Simulation summary

Q: What does GGA-PBE give for ZrSiGe2 (space group P3m1, No. 156)?
A: The V/N is 26.2 Å^3/atom.

Q: What does SevenNet-0 (machine-learned potential) give for InGaSeTe (space group Fmmm, No. 69) (remark: without LO-TO splitting)?
A: The highest-frequency Γ mode without LO–TO splitting is 238 cm^-1.